Computed values

With r2SCAN, we obtain for monoclinic Zn₃Ti₂Zr₄C₃ in C2/c a formation energy from the elements of -0.63 eV/atom. With r2SCAN, we obtain for monoclinic In₃CuZr₂ in Cm a (ρλ)_max (worst transport axis) of 59.2 ×10⁻¹⁶ Ω m². Calculations on monoclinic Zn₄Rh₂Sr₃ in C2/m with r2SCAN yield a mean atomic volume of 23.8 Å3/atom. With r2SCAN+rVV10, we obtain for Sn5TeSe5 in C2/m a distance between the nearest tin and selenium atoms of 2.79 Å and a distance between the nearest tin and tellurium atoms of 2.96 Å. With r2SCAN, we obtain for trigonal Ga₂Cr₃NbC₂ in P3m1 a real part of the dielectric function at 633 nm of 9.9 and an imaginary part of the dielectric function at 633 nm of 23. Calculations on cubic Be₁₇Os₃ in Im3̄ with r2SCAN yield a D(E_F) with spin-orbit interaction of 0.14 per eV per atom and an E_coh with spin-orbit coupling of 4.68 eV/atom. With r2SCAN, we obtain for L21 InHfRh₂ an unscreened free-electron (Drude) plasma energy of 4.71 eV, a ħω of the lowest plasmon of 14.10 eV, a solar absorptance at zero transmittance of 51 %, a visible light transmission (VLT) through a 10 nm film of 36 % and an average interband contribution to Im(ε) in the 800–2500 nm range of 14. With r2SCAN, we obtain for Ag3AuF6 in P21/c an average Bader volume of Ag of 18.4 Å³, an average Bader volume of Au of 16.1 Å³ and an average Bader volume of F of 13.0 Å³. With r2SCAN+U, we obtain for FeV3Sb2(PO4)6 in P1 a net magnetic moment μ of 0.08 μ_B/atom. With r2SCAN, we obtain for tetragonal InAgCa₂ in P4/mmm a (ρλ)_max (worst transport axis) of 12.7 ×10⁻¹⁶ Ω m². Calculations on cubic InCuPtNi in F4̄3m with r2SCAN yield a Fermi-level DOS projected onto Ni 3d orbitals (per eV per Ni atom) of 0.92, a Fermi-level DOS projected onto Pt 5d orbitals (per eV per Pt atom) of 0.35, a Fermi-level DOS projected onto Cu 3d orbitals (per eV per Cu atom) of 0.12, a Fermi-level DOS projected onto In 5s orbitals (per eV per In atom) of 0.053 and a Fermi-level DOS projected onto In 5p orbitals (per eV per In atom) of 0.38. Calculations on La3Pd3Te4 in I-43d with r2SCAN+rVV10 yield a bulk modulus B_0 of 82 GPa.